compound  symmetry  system  method  remark  result
Cr-Ru-Ir-Ga compound CrRuIrGa  -  thin (110)-oriented layer, thickness ≈ 10 Å, Mo substituted for the outermost Cr  optB88-vdW  -  magnetic moment 0.3 Bohr magnetons per atom
lithium barium gallium sulfide (LiBa2GaS4)  P21/m, #11  Br-for-S substitution (BrS) (site 1 of 3), 1 out of 16  PBEsol  -  net spin magnetisation per cell 1 μ_B; maximum atom-resolved spin moment 0.203 μ_B
iridium oxide (IrO2)  P42/mnm, #136  Na-for-Ir substitution (NaIr), 1 out of 8  r²SCAN  -  D(E) averaged from about 0.4 eV below to about 0.4 eV above E_F 0.506 states/eV per atom
tantalum molybdenum chromium nitride (TaMo2CrN2)  P4mm, #99  neutral N monovacancy (VN) (next to 4 Cr, 1 Mo and 1 Ta), supercell of 24 atoms  r²SCAN  doubtful  D(E) averaged from about 0.4 eV below to about 0.4 eV above E_F 0.414 states/eV per atom; spin polarisation of the electronic states near the Fermi level 29.54 %; net spin magnetisation per cell 8.43 μ_B; maximum atom-resolved spin moment 2.484 μ_B
Al1 As3 In5 N3  Cm, #8  Se-for-As substitution (SeAs) (site 2 of 3), 1 out of 9  LDA  -  D(E) averaged from about 0.4 eV below to about 0.4 eV above E_F 0.100 states/eV per atom
Lu6RuO12  R-3  neutral Li interstitial, 38-atom cell  HSE12s  -  net spin magnetisation per cell 5 μ_B; maximum atom-resolved spin moment 2.016 μ_B
Sr-Ag compound Sr4Ag  Fdd2, #43  (010) surface, t_film = 7.5 Å  HSE06  -  electron work function 2.6 eV
W3Mo13  Amm2  -  PBEsol  -  D(E) averaged from about 0.4 eV below to about 0.4 eV above E_F 0.647 states/eV per atom
Al6C3N2  R-3m  Te substituting for N, 1 in 8  HSE06  doubtful: it includes the strain energy of another functional's geometry  energy of substitution 6.2 eV
calcium palladium gallium germanide (Ca3PdGa3Ge2)  P31m, #157  neutral Pd-on-Ge antisite defect (PdGe), 54-atom supercell, elemental reference states  HSE06  doubtful: it includes the strain energy of another functional's geometry  formation energy -0.6 eV
hafnium tungsten titanium oxide (HfW2TiO8)  Imm2, #44  (100) surface, t_film = 10.1 Å  BEEF-vdW  doubtful: it includes the strain energy of another functional's geometry  surface formation energy 0.9 J/m2
orthorhombic BeSiN2  Pna21, #33  Cu-for-Si substitution (CuSi), 1 out of 8  PBEsol  -  net spin magnetisation per cell 3 μ_B; maximum atom-resolved spin moment 0.798 μ_B